DFT results

formula	symmetry	functional	remark	formation energy [eV/atom]
cubic V6AgAu	Pm-3, no. 200	DFT (r2SCAN)	-	0.11
orthorhombic TiNbRu2Co2	Imm2, no. 44	hybrid DFT (HSE06)	-	0.10
hexagonal Al3B5N8	P-6m2, no. 187	r2SCAN+D3(BJ)	doubtful	-0.62
V2RhNi8	C2/m	DFT (PBEsol)	-	-0.19
orthorhombic Ca3C	Cmme, no. 67	DFT (PBEsol)	-	0.42
orthorhombic Y4Sb3Te	Pmm2, no. 25	WC	doubtful: it includes the strain energy of another functional's geometry	-1.24
orthorhombic SrLaAg2Si2	Pmma, no. 51	r2SCAN+rVV10	doubtful: it includes the strain energy of another functional's geometry	-0.50
rhombohedral Cu5NiSn2	R3m, no. 160	OFR2	doubtful: it includes the strain energy of another functional's geometry	0.03
orthorhombic AgAu4PbSn2	Pmm2, no. 25	DFT (PBEsol)	-	-0.01
rhombohedral Lu4Sn3PbO14	R-3m, no. 166	DFT (PBEsol)	-	-2.51
rhombohedral LaKSeTe	R3m, no. 160	PET-OMat-S (machine-learned potential)	-	-1.66
Co2PtFe8	C2/m	optPBE-vdW	doubtful: it includes the strain energy of another functional's geometry	-0.04
cubic ZrRuCoAl	F-43m, no. 216	DFT-LDA	-	-0.63
monoclinic TiMn2S6	C2/m, no. 12	DFT-LDA	doubtful: it includes the strain energy of another functional's geometry	-0.99
rhombohedral Hg2Zn3Se4Te	R3m, no. 160	DFT (PBEsol)	-	-0.40
orthorhombic MgCdCo2O4	Cmmm, no. 65	vdW-DF-cx	doubtful: it includes the strain energy of another functional's geometry	-1.27
rhombohedral IrCo2CuAl4	R-3m, no. 166	DFT-LDA	-	-0.62
trigonal Pb3Ge3S2Se4	P-3m1, no. 164	DFT-LDA	doubtful: it includes the strain energy of another functional's geometry	-0.38
monoclinic InAl2AsSb2	Cm, no. 8	PET-OMat-S (machine-learned potential)	-	-0.20
Ta4CdC2As	P-6m2	SevenNet-0 (machine-learned potential)	-	-0.51
WZnAl2	I4/mmm	PET-OMAD-S (machine-learned potential)	-	-0.11
TiZrAl4	F-43m	DFT (PBEsol)	-	-0.43
orthorhombic TiTaCo5Pt	Pmm2, no. 25	PET-OMat-S (machine-learned potential)	-	-0.37
hexagonal Ta2MoS4Se2	P-6m2, no. 187	r2SCAN+rVV10	-	-1.08